Computed values

| Compound | Space group | System | Theory | Remark | Result |
|---|---|---|---|---|---|
| CsNb3Sb5 | P6/mmm | - | r2SCAN+rVV10 | - | mass density 6.40 g/cm3; formation energy ΔEcp relative to the most competing phases 46 meV per atom; energy of cohesion 4.27 eV per atom; density of states at the Fermi energy 0.39 per eV per atom |
| dichromium carbide | Pnnm | - | DFT (r2SCAN) | - | bulk modulus B0 127 GPa |
| Zr4Ni2O | Fd-3m | - | DFT (r2SCAN) | the magnetic order is undecided | site magnetic moment (max.) 0.18 Bohr magnetons; μ_0M_s 0.07 T; absolute spin polarisation at the Fermi level 47 % |
| Sc4Hf8Ta4C15 | P2/c | - | DFT (r2SCAN) | the magnetic order is undecided | site magnetic moment (max.) 0.05 Bohr magnetons; μ_0M_s 0.02 T; absolute spin polarisation at the Fermi level 10 % |
| LiSr3AlSb2Se2 | P2/m | neutral Se vacancy | r2SCANh | - | M_tot(with vacancy) − M_tot(pristine) 0.00 Bohr magnetons |
| BaSiP2 | I-42d | - | r2SCAN+rVV10 | - | formation energy from the elements -0.9 eV per atom |
| Mo3SbSe5 | Cm | - | r2SCAN+rVV10 | - | Wulff-averaged surface energy 0.61 J m⁻²; area fraction of the dominant facet family in the Wulff shape 61 %; equilibrium morphology flatness 3.38; elongation of the equilibrium crystal habit 1.02; Wulff crystal sphericity 0.72; formation energy of a 5 nm nanoparticle -0.423 eV per atom |
| YAgSb2(1 1 2) surface | P4/nmm | - | the study of adsorption in HSE06+D4 (starting from r2SCAN's structures) | - | E_ads(H) from HSE06+D4 -0.11 eV; HSE06-D4 adsorption energy of CO -0.74 eV; HSE06-D4 adsorption energy of H relative to that of CO 0.63 eV |